Calculations on an O atom (neighbours Zn at 1.95 Å (which has 3 O), Zn at 1.95 Å (4 O), In at 2.08 Å (5 O); 3.38 Å from the defect) at an O vacancy (charge 0; the missing O was bonded to 1 In, 1 Ga and 2 Zn; nearest metals In at 1.9 Å, Zn at 2.0 Å, Zn at 2.2 Å, Ga at 2.3 Å and Zn at 3.6 Å) in amorphous InGaZnO4 of low density (5.53 g/cm³) with DFT-r2SCAN (remark: not checked against measurements; a learned potential made the glass; with the core hole its sign may differ) yield an initial-state O 1s binding-energy shift (relative to its element's mean in the defect-free film) of -0.46 eV and an initial-state O 1s binding-energy shift (relative to the same atom without the defect) of -0.69 eV. With DFT-r2SCAN, we obtain for an O atom (bonded to 4 In; 2.35 Å from the defect) at an O vacancy (charge +2; the missing O was bonded to 3 In; nearest metals In at 2.2 Å, In at 2.6 Å, In at 2.7 Å, In at 3.4 Å and In at 3.7 Å) in amorphous In2O3 (remark: not checked against measurements; a learned potential made the glass; includes a lasting rearrangement of the glass; without the cell's charged background, about 0.2 eV higher per unit of positive charge; with the core hole its sign may differ) an initial-state O 1s binding-energy shift (relative to its element's mean in the defect-free film) of 0.83 eV and an initial-state O 1s binding-energy shift (relative to the same atom without the defect) of 0.61 eV.